- m-Hf0.5Zr0.5O2 (001) slab in vacuum (P21/c, 6 cation layers), Hf and Zr in alternate planes, with 2 H2O taken up on each face per 27 Å² cell: r²SCAN+rVV10 (remark: not checked against measurements; sensitive to the arrangement of H) change from the bulk in the spacing between cation layers 1 and 2 (counted from the face with the higher vacuum level) 1.1 %, change from the bulk in the spacing between cation layers 2 and 3 (counted from the face with the higher vacuum level) 0.1 %, change from the bulk in the spacing between cation layers 3 and 4 (counted from the face with the higher vacuum level) 0.2 %, change from the bulk in the spacing between cation layers 4 and 5 (counted from the face with the higher vacuum level) 0.0 %, change from the bulk in the spacing between cation layers 5 and 6 (counted from the face with the higher vacuum level) 0.9 %
- free-standing (011) slab of polar orthorhombic (Pca21) ZrO2 with 8 cation layers, polar axis c, with 1 × (O replaced by 2 Cl) on each face per 38 Å² cell, faces named by its polarization as cut: r²SCAN+rVV10 (remark: not checked against measurements; the film left that phase as it relaxed, and what it became depends on the search) change from the bulk in the spacing between cation layers 1 and 2 (counted from the polarization's positive face) -14.9 %, change from the bulk in the spacing between cation layers 2 and 3 (counted from the polarization's positive face) 9.7 %, change from the bulk in the spacing between cation layers 3 and 4 (counted from the polarization's positive face) -4.4 %, change from the bulk in the spacing between cation layers 4 and 5 (counted from the polarization's positive face) 4.3 %, change from the bulk in the spacing between cation layers 5 and 6 (counted from the polarization's positive face) -4.4 %, change from the bulk in the spacing between cation layers 6 and 7 (counted from the polarization's positive face) 9.6 %
- isolated slab with 6 metal-atom layers built from bulk antipolar Pbca HfO2 in the (010) orientation, indexed on a 10.0 × 5.2 × 5.0 Å cell, bare: r²SCAN+rVV10 (remark: this method missed its lab check) change from the bulk in the spacing between cation layers 1 and 2 (counted from the surface, mean of both faces) -4.2 %, change from the bulk in the spacing between cation layers 2 and 3 (counted from the surface, mean of both faces) 0.5 %, change from the bulk in the spacing between cation layers 3 and 4 (counted from the surface, mean of both faces) 0.2 %
- self-standing TiO2(001) film of 6 cationic layers derived from the bulk brookite structure, indexed on a 9.2 × 5.4 × 5.1 Å cell, with 5 H2O taken up on each face per 50 Å² cell: r²SCAN+rVV10 (remark: not checked against measurements; some molecules are loosely bound and turn easily; sensitive to the arrangement of H) change from the bulk in the spacing between cation layers 1 and 2 (counted from the face with the higher vacuum level) -0.4 %, change from the bulk in the spacing between cation layers 2 and 3 (counted from the face with the higher vacuum level) 0.0 %, change from the bulk in the spacing between cation layers 3 and 4 (counted from the face with the higher vacuum level) -0.3 %, change from the bulk in the spacing between cation layers 4 and 5 (counted from the face with the higher vacuum level) 0.5 %, change from the bulk in the spacing between cation layers 5 and 6 (counted from the face with the higher vacuum level) -0.6 %